DFT results

At the r²SCAN level, cubic Ti3Pt2CuO in Fd-3m, cubic shows a ρ of 10.84 g/cm^3, a cohesive energy per atom of 5.94 eV per atom and a DOS(EF) of 0.46 per eV per atom.